Calculated properties

* gaseous SeMe(NiPr2)⁺, doublet, cation of: (diisopropylamido)(methyl)selenium: ωB97X-D3(BJ) (remark: the ion is at best metastable) central atom–ligand distance d(Se–C) 1.919 Å, r(Se-N) 1.776 Å, θ(C–Se–N) 103 °